Relaxed structures from a DFT study of a free-standing (100) film of 8 cation layers cut from tetragonal (P42/nmc) HfO2; indexed on a 3.6 × 3.6 × 5.2 Å cell, with 1 × (O replaced by NH) on each face per 37 Å² cell

They can include metastable forms, forms that only their symmetry keeps from distorting, and reference structures, such as a clean host or a free molecule. Many lattices were held, and may come from another functional. Learned potentials proposed many of the starting structures, and made any amorphous part.

A film (2 H, 16 Hf, 2 N and 30 O atoms), relaxed in r2SCAN+rVV10:
50
Lattice="5.1571 0 0 0 7.1306 0 0 0 28.3" pbc="T T F"
H 4.352 5.118 6.978
O 3.386 5.118 7.07
O 1.217 1.679 7.554
O 3.628 1.714 7.829
O 1.135 5.228 7.925
Hf 2.415 3.415 8.038
Hf 2.368 7.053 8.02
Hf 5.077 1.63 9.246
O 3.891 6.755 9.335
O 3.799 3.726 9.543
N 1.311 0.11 9.729
O 1.202 3.249 9.658
Hf 0.25 5.3 9.79
O 4.213 1.567 11.147
O 1.768 5.165 11.14
Hf 2.733 7.06 11.356
Hf 2.858 3.487 11.48
O 4.244 5.478 11.578
O 1.804 1.806 11.833
O 4.186 3.384 13.023
O 1.407 6.837 13.027
Hf 0.204 1.709 13.057
O 3.979 0.162 13.388
O 1.518 3.802 13.381
Hf 0.025 5.289 13.422
Hf 2.548 0.066 14.878
O 1.054 1.552 14.919
O 3.751 5.193 14.911
Hf 2.37 3.646 15.242
O 3.543 1.97 15.278
O 1.166 5.648 15.273
O 0.769 3.549 16.466
O 3.487 7.007 16.722
Hf 4.872 1.868 16.82
Hf 4.998 5.425 16.945
O 0.806 0.19 17.16
O 3.518 3.788 17.153
Hf 2.325 0.055 18.51
O 1.373 2.105 18.643
N 1.263 5.245 18.57
O 3.932 1.629 18.757
O 3.841 5.731 18.966
Hf 2.655 3.725 19.055
Hf 0.16 1.94 20.262
Hf 0.206 5.432 20.281
O 1.44 0.127 20.375
O 4.104 3.641 20.471
O 1.358 3.676 20.746
O 4.346 0.237 21.23
H 3.38 0.237 21.322

A film (2 H, 16 Hf, 2 N and 30 O atoms), relaxed in r2SCAN+rVV10:
50
Lattice="5.1571 0 0 0 7.1306 0 0 0 28.2" pbc="T T F"
H 4.176 1.756 7.02
O 3.208 1.761 7.107
O 1.033 5.427 7.595
O 0.939 1.741 7.928
O 3.445 5.355 7.869
Hf 2.23 -0.001 8.039
Hf 2.175 3.629 8.051
Hf 4.898 5.348 9.29
O 3.618 0.283 9.477
O 3.643 3.331 9.486
N 1.055 3.763 9.697
O 1.066 6.971 9.733
Hf 0.06 1.852 9.809
O 4.106 5.432 11.215
O 1.527 1.799 11.292
Hf 2.587 3.594 11.382
O 4.056 1.746 11.547
Hf 2.601 7.098 11.466
O 1.636 5.334 11.782
O 1.114 0.118 13.118
O 3.699 3.711 13.135
Hf 0.017 5.324 13.174
O 3.717 7.007 13.25
Hf 0.005 1.815 13.273
O 1.136 3.476 13.297
O 1.441 5.446 14.903
Hf 2.573 7.107 14.928
O 4.017 1.916 14.951
Hf 2.561 3.598 15.027
O 1.463 1.674 15.082
O 4.036 5.211 15.066
O 0.941 3.588 16.418
O 3.678 0.046 16.654
Hf 5.133 1.824 16.735
Hf 5.147 5.327 16.819
O 1.05 7.124 16.909
O 3.628 3.491 16.986
Hf 2.517 7.069 18.392
O 1.511 1.951 18.468
N 1.522 5.158 18.503
O 4.116 1.51 18.724
O 4.091 5.59 18.715
Hf 2.836 3.574 18.911
Hf 0.401 5.292 20.149
Hf 0.347 1.792 20.162
O 1.637 0.05 20.273
O 4.289 3.567 20.333
O 1.544 3.495 20.605
O 4.525 0.03 21.093
H 3.558 0.035 21.18
